DFT results

With SevenNet-0+D3(BJ) (machine-learned potential), we obtain for chalcopyrite magnesium germanium arsenide a frequency of the highest optical mode at Γ in the computed cell of 277.5 1/cm.
Calculations on monoclinic PbCd5Se2S3Te (Cm) with PBE yield an effective mass of electrons of 0.30 m_0.
Calculations on W replacing vanadium (W_V) in monoclinic TiVSi4 (P2_1/m) (substituted fraction x = 1/4) with r2SCAN yield a D(E) averaged from about 0.4 eV below to about 0.4 eV above E_F of 0.449 states/eV per atom.
Calculations on orthorhombic WReB (Fmmm) with PBE yield an enthalpy of formation of -0.22 eV atom⁻¹.
Calculations on trigonal HfSeTe (P3m1) with PBE+D3(BJ) yield a D(E) averaged from about 0.4 eV below to about 0.4 eV above E_F of 0.216 states/eV per atom.
With mBJ, we obtain for a neutral vacant N site (Va_N) (next to 2 B) in monoclinic Al2B3N4P (Cm) (supercell of 30 atoms) (remark: doubtful: the moment doesn't fit the electron count, so bands are partly filled on this k-mesh) a calculated largest spacing between adjacent energy levels near the Fermi level of 0.795 eV and a calculated E_gap (HOMO-LUMO) of 0.000 eV.
With PBEsol, we obtain for tetragonal ordered Hf0.5Ti0.5N(110) surface (P4/mmm) (film thickness 4.4 Å) an E_surf of 1.64 J/m^2.
Calculations on B19 TiAu martensite(110) surface (film thickness 6.1 Å) with SevenNet-l3i5 (machine-learned potential) yield an E_surf of 1.16 J/m^2.
With vdW-DF-cx, we obtain for a neutral vacant Mo site (Va_Mo) in hexagonal MoNbS2Se2 (P-6m2) (supercell of 24 atoms) a D(E) averaged from about 0.4 eV below to about 0.4 eV above E_F of 0.784 states/eV per atom.
With PBE, we obtain for a slab cut parallel to the (11-20) plane of CsMgCl3 (cesium magnesium chloride) (film thickness ~7 Å, plane indexed on the ordered lattice) an electron affinity χ of 2.02 eV.
With MACE-MPA-0+D3(BJ) (machine-learned potential), we obtain for Mg2Zn2S3Se (Amm2) an enthalpy of formation of -1.11 eV atom⁻¹.
With PBEsol, we obtain for As substituting for O (site 1 of 3) in Ta2O5 (Pbam) (1 in 20) a lattice parameter along the a axis of 5.715 Å, a unit cell dimension b of 12.11 Å, a unit-cell edge length c of 3.649 Å, an average nearest-neighbor distance at the 2-coordinate dopant site of 2.578 Å and a ΔV_atom/V_atom of 3.674 %.
Calculations on rutile tin dioxide with MS2 yield a calculated E_g (direct) of 1.069 eV. Measurements on it find a band gap of 3.6 eV (bulk).
With PBE, we obtain for trigonal Au3AgIn (P3m1) (remark: without LO-TO splitting) a highest-frequency Γ mode without LO–TO splitting of 142 1/cm.
Calculations on the (010) surface of monoclinic HfO2 (P21/c) (10.3 Å film) with PBEsol yield an electron affinity χ of 1.86 eV. As measured, HfO2 (phase not stated) has an electron affinity of 2.7 eV.
With rVV10, we obtain for Al replacing Ge (Al_Ge) (site 1 of 2) in trigonal Ge2SbAuTe5 (P3m1) (substituted fraction x = 1/8) an energy of substitution of -0.44 eV.
With PET-OMAD-S (machine-learned potential), we obtain for orthorhombic SnGeSi4 (Imm2) a bulk modulus B of 73 GPa.
Calculations on a neutral Se-on-Mo antisite (site 1 of 3) in WMo3Se8 (Pmm2) (24-atom cell) with r2SCAN+rVV10 yield an average outward movement of the atoms coordinating the defect site of 0.115 Å and a largest atomic shift in the host crystal of 0.169 Å.
With SevenNet-0 (machine-learned potential), we obtain for a neutral vacant Cl site (Va_Cl) in cubic ordered KI0.75Cl0.25 (Pm-3m) (32-atom supercell, elemental reference states) an E_form of 2.07 eV.
With TASK, we obtain for SnHfSi2O8 (P-1) a hole effective mass (harmonic mean over directions) of 1.814 m_0.
Calculations on a freestanding sheet of triclinic Sn3Se2S4 (P-1) (1 ML) with PBE+D3(BJ) yield an IP of 6.44 eV.
Calculations on monoclinic TiIrSi2 (P2_1/m) with WC yield a calculated energy band gap of 0.00 eV.
Calculations on N replacing O (N_O) in monoclinic Ag2PbO2 (silver plumbite) (C2/c) (N doping level: 25%) with AM05 (remark: doubtful: the moment doesn't fit the electron count, so bands are partly filled on this k-mesh) yield a calculated largest spacing between adjacent energy levels near the Fermi level of 1.017 eV and a calculated E_gap (HOMO-LUMO) of 0.000 eV.
Calculations on monoclinic Nb2SeS3Br4 (Cm) with PBE+D3(BJ) yield an effective mass of electrons of 1.29 m_0.